Q: What does r2SCAN give for tetragonal As$_4$Cu$_3$NiSr$_2$ (space group P-4m2)?
A: The lightness (L*) is 66, the redness (a*) is 21, the CIE b* is -1 and the CIELAB chroma is 21.

Task: estimate the r2SCAN+rVV10 result for orthorhombic BiSb$_3$ (space group Pmm2).
Answer: lightness (L*) 91, redness (a*) -1, CIE b* -1 and CIELAB chroma 1

Task: estimate the r2SCAN+rVV10 result for hexagonal LaPd$_2$Sb$_2$Sr (space group P6$_3$/mmc).
Answer: lightness (L*) 70, redness (a*) 0.00, CIE b* 3 and CIELAB chroma 3

Q: What does r2SCAN give for hexagonal CuIn$_3$Pt$_2$Sc$_3$ (space group P-62m)?
A: The lightness (L*) is 80, the redness (a*) is -2, the CIE b* is 9 and the CIELAB chroma is 9.

Task: estimate the r2SCAN result for monoclinic Cr$_2$V$_5$W$_5$ (space group C2/m).
Answer: lightness (L*) 81, redness (a*) -1, CIE b* 2 and CIELAB chroma 2

Q: What does r2SCAN give for tetragonal Ca$_2$Pd$_5$Sn (space group I4mm)?
A: The lightness (L*) is 78, the redness (a*) is 4, the CIE b* is 4 and the CIELAB chroma is 5.

Task: estimate the r2SCAN result for tetragonal Au$_4$In$_3$ (space group I4/mmm).
Answer: lightness (L*) 88, redness (a*) 1, CIE b* 0.00 and CIELAB chroma 1

Q: What does r2SCAN+rVV10 give for orthorhombic Se$_2$Sn$_3$Te (space group Immm)?
A: The lightness (L*) is 86, the redness (a*) is -3, the CIE b* is 1 and the CIELAB chroma is 3.

Task: estimate the r2SCAN result for orthorhombic Pd$_2$RhSe$_2$ (space group Ibam).
Answer: lightness (L*) 80, redness (a*) -1, CIE b* 3 and CIELAB chroma 3

Q: What does r2SCAN give for tetragonal Ca$_2$NiRh$_3$Sn$_4$ (space group P-4m2)?
A: The lightness (L*) is 80, the redness (a*) is -1, the CIE b* is 11 and the CIELAB chroma is 11.

Task: estimate the r2SCAN result for rhombohedral AlAu$_4$CaGa$_2$ (space group R-3m).
Answer: lightness (L*) 86, redness (a*) -2, CIE b* 1 and CIELAB chroma 2

Task: estimate the r2SCAN result for cubic AlCGd$_3$ (space group Pm-3m).
Answer: lightness (L*) 75, redness (a*) -2, CIE b* 5 and CIELAB chroma 6

Task: estimate the r2SCAN result for orthorhombic AgS$_4$SnZr (space group Imma).
Answer: lightness (L*) 58, redness (a*) 2, CIE b* -7 and CIELAB chroma 7

Q: What does r2SCAN give for monoclinic AlAu$_6$Sr$_2$Zn (space group C2/m)?
A: The lightness (L*) is 83, the redness (a*) is 1, the CIE b* is 1 and the CIELAB chroma is 2.

Q: What does r2SCAN give for cubic AlMgPdSc (space group F-43m)?
A: The lightness (L*) is 75, the redness (a*) is 6, the CIE b* is 11 and the CIELAB chroma is 13.

Q: What does r2SCAN give for Sr2MgCu3As4 (space group P-4m2)?
A: The lightness (L*) is 64, the redness (a*) is -4, the CIE b* is -5 and the CIELAB chroma is 7.

Task: estimate the r2SCAN result for orthorhombic NbRh (space group Pmma).
Answer: lightness (L*) 81, redness (a*) 0.00, CIE b* 3 and CIELAB chroma 3

Task: estimate the r2SCAN result for rhombohedral Y$_2$Zn$_2$Zr$_3$ (space group R3m).
Answer: lightness (L*) 81, redness (a*) -1, CIE b* 2 and CIELAB chroma 2

Task: estimate the r2SCAN result for tetragonal Au$_2$CaSc$_2$ (space group P4/mbm).
Answer: lightness (L*) 80, redness (a*) -1, CIE b* 15 and CIELAB chroma 15

Task: estimate the r2SCAN result for tetragonal IrRh$_3$Si$_4$Y$_2$ (space group P-4m2).
Answer: lightness (L*) 77, redness (a*) -4, CIE b* 10 and CIELAB chroma 11

Q: What does r2SCAN give for Sr3Ag8 (space group Immm)?
A: The lightness (L*) is 85, the redness (a*) is 0.00, the CIE b* is 1 and the CIELAB chroma is 1.

Task: estimate the r2SCAN result for rhombohedral Co$_4$Fe (space group R-3m).
Answer: lightness (L*) 76, redness (a*) 1, CIE b* -4 and CIELAB chroma 4

Q: What does r2SCAN give for tetragonal LaMg$_3$Y$_2$ (space group P4/mmm)?
A: The lightness (L*) is 79, the redness (a*) is 2, the CIE b* is -1 and the CIELAB chroma is 2.

Q: What does r2SCAN give for orthorhombic CaPtSi$_2$ (space group Cmcm)?
A: The lightness (L*) is 72, the redness (a*) is 1, the CIE b* is 1 and the CIELAB chroma is 1.

Task: estimate the r2SCAN result for cubic GeRhSr (space group P2$_1$3).
Answer: lightness (L*) 78, redness (a*) -1, CIE b* 1 and CIELAB chroma 2

Q: What does r2SCAN+rVV10 give for orthorhombic As$_2$BaZn (space group Cmcm)?
A: The lightness (L*) is 65, the redness (a*) is -4, the CIE b* is -6 and the CIELAB chroma is 7.

Q: What does r2SCAN give for CaPdZn2Ge (space group Imm2)?
A: The lightness (L*) is 80, the redness (a*) is 1, the CIE b* is 6 and the CIELAB chroma is 6.

Task: estimate the r2SCAN result for Pd2TiIn (space group P63/mmc).
Answer: lightness (L*) 76, redness (a*) 2, CIE b* 3 and CIELAB chroma 4

Task: estimate the r2SCAN result for hexagonal ScZn$_3$ (space group P6$_3$/mmc).
Answer: lightness (L*) 82, redness (a*) 0.00, CIE b* 6 and CIELAB chroma 6

Task: estimate the r2SCAN result for YbCuSi (space group P63/mmc).
Answer: lightness (L*) 86, redness (a*) -1, CIE b* 9 and CIELAB chroma 10

Q: What does r2SCAN give for tetragonal Pd$_6$ScY (space group P4/mmm)?
A: The lightness (L*) is 79, the redness (a*) is -1, the CIE b* is -9 and the CIELAB chroma is 9.

Q: What does r2SCAN give for rhombohedral ordered YGa$_{1.5}$Al$_{1.5}$ (space group R-3m)?
A: The lightness (L*) is 85, the redness (a*) is 0.00, the CIE b* is 0.00 and the CIELAB chroma is 0.00.